First-principles data

amorphous SiO2 with 4.1 F per nm², ligand transfer F* + In(CH3)3 → CH3* + InF(CH3)2, which hands CH3 to a top Si atom (originally bonded to 3 O and 1 F), 1.45 nm² cell by rev-vdW-DF2//r²SCAN+rVV10 (remark: not checked against measurements; one patch of a glass that a learned potential made; the surface is metastable, as it has a lower form) → initial-state adsorption energy E_ads (negative values indicate binding) -0.56 eV, energy of the separated products relative to the separated reactants 0.00 eV, ΔE from separated reactants to adsorbed products, prior to desorption -0.57 eV, product desorption energy 0.57 eV